Computed values

| crystal | symmetry | system | functional | remark | electron effective mass [electron masses] | measured |
|---|---|---|---|---|---|---|
| Sc2BN3 | #186 | - | LDA | - | 0.42 | - |
| Pb3Zr2TiO9 | #6 | - | LDA+U | - | 1.51 | - |
| Sc2AlN3 | #12 | - | LDA | doubtful: the gap is so narrow that the bands may be inverted | 0.27 | - |
| SnGe3TeSe3 | Pm | +2.4% biaxial strain in the (001) plane, other dimensions held | rVV10 | doubtful | 0.26 | - |
| zinc-blende germanium carbide | - | +2% isotropic strain within the (001) plane | PBEsol | - | 0.33 | - |
| ordered In0.6Ga0.2Al0.2P | #8 | - | revPBE+D3(BJ) | - | 0.09 | - |
| H2HgSiO4 | #26 | - | r2SCAN | - | 0.33 | - |
| Al2O3 | R-3 | -4.5% biaxial strain in the (0001) plane | PBEsol | - | 0.42 | - |
| Li3NO4 | Pnma | - | LDA | - | 1.84 | - |
| ordered GeSe0.8Te0.2 | #12 | - | LAK | doubtful | 0.16 | - |
| LiLaSb2O7 | I-4m2 | -4.5% biaxial strain in the (001) plane, other dimensions held | LDA | - | 0.30 | - |
| ordered Cd0.25Zn0.75Se | #160 | - | PBEsol | - | 0.09 | - |
| titanium orthosilicate | #5 | - | PBEsol | doubtful | 1.97 | - |
| MgCdZnS3 | #156 | (0001) in-plane biaxial strain of +2.4%, no out-of-plane cell relaxation | PBE | - | 0.17 | - |
| ordered MoS1.5Se0.5 | - | sheet, uniaxially strained by -1.5% along a shortest lattice vector | PBEsol | doubtful | 0.62 | - |
| CuSbCl4 | #10 | - | PBE+D3(BJ) | - | 0.78 | - |
| Li6NbAsO8 | P2 | +1% uniaxial strain along [010] | vdW-DF-C09 | - | 1.32 | - |
| ordered CuGaS1.5Se0.5 | #5 | - | vdW-DF-C09 | - | 0.11 | - |
| titanium dioxide | #137 | - | mBJ | - | 1.05 | TiO2 (anatase, I41/amd): electron mass = 1 m_e (single crystal) |
| ZrSiC2 | #160 | under an applied pressure of 5 GPa | PBEsol | - | 0.72 | - |
| Pb2SnTiO6 | #225 | - | LDA | - | 0.27 | - |
| La3YO6 | #156 | +1% isotropic strain within the (0001) plane | PBE | doubtful | 1.25 | - |
| KLaHfTiO6 | Pmm2 | +2.4% biaxial strain in the (100) plane | PBEsol | - | 1.57 | - |
| O3-sodium chromite | #166 | - | PBEsol | not the ground state | 1.42 | - |
| Cd2I3Cl | R-3m | - | LDA | - | 0.43 | - |
| GaS | R3m | +3.6% uniaxial strain along [0001] | PBE | - | 0.47 | - |
| cesium peroxide | #71 | - | PBE | - | 0.59 | - |
| ordered Cd1.5Mg0.5SnO4 | #6 | -1% isotropic strain within the (100) plane | PBEsol | - | 0.18 | - |
| Mg3CdZn2Se6 | #156 | - | PBEsol | - | 0.12 | - |
| cubic barium titanate | #221 | - | PBEsol | - | 0.57 | BaTiO3 (P4mm): electron mass = 6.5 m_e |
| SiZrO4 | #166 | - | PBEsol | doubtful | 1.07 | - |
| ordered W0.5Mo0.5S1.5Se0.5 | #8 | - | GFN1-xTB (tight binding) | - | 0.79 | - |